Computed values

| Formula | Symmetry | Case | Theory | Remark | Result |
|---|---|---|---|---|---|
| CdCl2-type nickelous chloride | - | -4.5% (0001) biaxial strain, out-of-plane dimension fixed | LDA+U | - | net magnetization 0.67 μB per atom |
| InGaSb2 | P3m1 | - | PBE | doubtful: it includes the strain energy of another functional's geometry | ΔEf -0.10 eV per atom |
| rocksalt argentous fluoride | - | (001) in-plane biaxial strain of +0.75% | PBE | - | E(ε) − E(0) 0.131 meV atom⁻¹; average in-plane normal stress (+ tensile, − compressive) 0.239 GPa |
| La2FeSnS6 | Fm-3m, no. 225 | - | HSEsol | - | largest local spin magnetic moment μ_spin 3.456 μB |
| Ga3AlAs3Sb | P3m1, no. 156 | (10-10) in-plane biaxial strain of +2.4% | PBEsol | - | c-axis lattice parameter 13.80 Å; volumetric mass density 4.819 g/cm³; mean distance to the closest neighbouring atom 2.505 Å; shortest Ga–X distance (X in the first shell) 2.486 Å; longest Ga–X distance (X = first-shell neighbor) 2.695 Å; ε⊥ (normal to the (10-10) plane) -1.469 % |
| ordered Sn0.5Ge2.5Pb2 | Imm2, no. 44 | - | PBEsol | - | ΔEf 0.22 eV per atom |
| cubic perovskite calcium ruthenium trioxide | - | lattice fixed to that of SrRuO3 | PBEsol | - | net magnetization 0.37 μB per atom |
| NbPtSe2Te2 | P2/m, no. 10 | lattice fixed to that of VPtSe2Te2 | PBE+D3(BJ) | - | near-Fermi-level density of states (DOS, window half-width ≈ 0.2 eV) 0.592 states/eV per atom |
| ordered In0.4Ga0.6N | C2, no. 5 | - | PET-MAD-S 1.6+D3(BJ) (machine-learned potential) | - | shear modulus (VRH average) 83.05 GPa; E_Hill 214.3 GPa; Poisson's ratio (Voigt–Reuss–Hill average) 0.290; empirical Vickers hardness estimate 12.54 GPa; longitudinal wave velocity of the polycrystalline aggregate 6.524 km/s; aggregate shear-wave velocity VS 3.546 km/s |
| PtCoNiAl | P4mm, no. 99 | - | PBEsol | - | atomic volume 12.1 Å^3/atom |
| Ni2PtCuAl2 | P-4m2, no. 115 | 10 GPa | r²SCAN | - | near-Fermi-level density of states (DOS, window half-width ≈ 0.2 eV) 0.559 states/eV per atom |
| Ga2O3 | R-3c | on the lattice of Sc2O3 | PBE | - | harmonic mean of the directional hole effective masses 1.593 mₑ |